Simulation summary

r²SCAN predicts that NaSbN2 in R-3m has a mean electron mass of 0.21 m_e.

SCAN predicts that CaC2 in I4/mmm (at 10 GPa) has a mean electron mass of 0.40 m_e.

GGA-PBEsol gives MgZn2O3 in I-4m2 a mean electron mass of 0.22 m_e.

LDA gives NaSbF6 in Fm-3m (under uniaxial strain of +1.5% in the [111] direction) a mean electron mass of 0.83 m_e.

GGA-PBEsol predicts that rock-salt CsF in Fm-3m has a mean electron mass of 0.40 m_e.

Measurements on SnO2 (P42/mnm) at ambient pressure find an electron mass of 0.3 m_e (density-of-states). PBE+SOC gives rutile SnO2 in P42/mnm (at 1.5 GPa) a mean electron mass of 0.19 m_e.

RPBE predicts that InAlPAs in Pmm2 (-1.5% (001) biaxial strain) has a mean electron mass of 0.09 m_e.

Experiment gives unstrained SiC (3C, F-43m) an electron mass of 0.32 m_e (conductivity). mBJ predicts that beta-SiC (under uniaxial strain of -1% in the [001] direction) has a mean electron mass of 0.33 m_e.

PBE+D3(BJ) gives antifluorite K2Te a mean electron mass of 0.28 m_e.

SCAN gives Al3NP2 in P3m1 a mean electron mass of 0.21 m_e.

LDA predicts that Al2PAs in R3m has a mean electron mass of 0.32 m_e.

r²SCAN predicts that wurtzite SiGe in P63mc has a mean electron mass of 0.28 m_e.

AM05 predicts that rock-salt CaSe in Fm-3m has a mean electron mass of 0.38 m_e.

r²SCAN gives GeSiO4 in I-4 a mean electron mass of 0.54 m_e.

MS2 predicts that GaB2P3 in I-4m2 has a mean electron mass of 0.33 m_e.

GGA-PBE gives TiSi2C3 in I-4m2 (remark: doubtful) a mean electron mass of 0.31 m_e.